First-principles data

Within transition-state theory on r²SCAN+rVV10, the reaction Al(iBu)3 → Al(iBu)2* + iBu* (Al(iBu)3 = triisobutylaluminium) at a full inhibitor layer of aniline (bound by aniline → C6H6N* + ½ H2; 2.6 per nm²), less one molecule per cell, on bare Mo(110) (1.54 nm² cell, gas at 10 Pa) (remark: not checked against measurements; the product can fall back, so it assumes a further step that takes 1 s; with estimated vibrations) is found to have a log10 of the net rate per site in s⁻¹, ignoring competing reactions (150 °C) of 2.4, a log10 of the net rate per site in s⁻¹, ignoring competing reactions (250 °C) of 1.9 and a log10 of the net rate per site in s⁻¹, ignoring competing reactions (350 °C) of 0.6.